## 4H-SiC in P63mc, O on C's site next to interstitial O, 4H polytype, charge +1, spin 1/2, on the hexagonal site of C, about Cs symmetry, nucleus: O with 1 C at 1.43 Å and 1 Si at 1.59 Å, part of the defect, 2.39 Å from the atom with the most spin
DFT-HSE06 results
remark: this charge is never the stable one
isotropic hyperfine parameter a for ¹⁷O: -33.3 MHz
¹⁷O dipolar hyperfine coupling T (A∥ = a_iso + 2T): -3.35 MHz
eQV_zz/h at the ¹⁷O nucleus: -8.31 MHz
EFG asymmetry parameter η: 0.42
local spin population from Voronoi analysis: 0.029 electrons
net s-electron spin within the atom's projector augmented-wave sphere: 0.004 electrons

## rutile stannic oxide, pair made of a nitrogen-on-oxygen substitution and hydrogen in an interstitial position, charge +1, spin 1/2, about Cs symmetry, nucleus: O with 1 H at 0.98 Å and 3 Sn at 2.16 to 2.24 Å, 2.72 Å from the atom with the most spin
DFT-HSE06 results
remark: a lower, rearranged state exists
isotropic hyperfine parameter a for ¹⁷O: 5.37 MHz
¹⁷O dipolar hyperfine coupling T (A∥ = a_iso + 2T): -0.38 MHz
eQV_zz/h at the ¹⁷O nucleus: -4.77 MHz
EFG asymmetry parameter η: 0.29
local spin population from Voronoi analysis: -0.004 electrons
net s-electron spin within the atom's projector augmented-wave sphere: -0.001 electrons

## monoclinic HfO2 in P21/c, C on O's site next to N on O's site, charge +2, spin 1/2, on the O site with 3 Hf at a mean 2.08 Å and the O site with 3 Hf at a mean 2.08 Å, about C1 symmetry, nucleus: O with 4 Hf at 2.07 to 2.31 Å, 4.05 Å from the atom with the most spin
DFT-HSE06 results
isotropic hyperfine parameter a for ¹⁷O: -6.86 MHz
¹⁷O dipolar hyperfine coupling T (A∥ = a_iso + 2T): -2.43 MHz
eQV_zz/h at the ¹⁷O nucleus: 0.81 MHz
EFG asymmetry parameter η: 0.39
local spin population from Voronoi analysis: 0.017 electrons
net s-electron spin within the atom's projector augmented-wave sphere: 0.001 electrons

## α-quartz silicon dioxide in P3_221, #154, pair made of a carbon-on-silicon substitution and a germanium-on-silicon substitution, charge +1, spin 1/2, about C1 symmetry, nucleus: O with 1 Si at 1.66 Å, with the most spin
r2SCAN on HSE06 geometries results
remark: in a test radical the isotropic part was over 25% off the all-electron value
isotropic hyperfine parameter a for ¹⁷O: -92.6 MHz
¹⁷O dipolar hyperfine coupling T (A∥ = a_iso + 2T): -132 MHz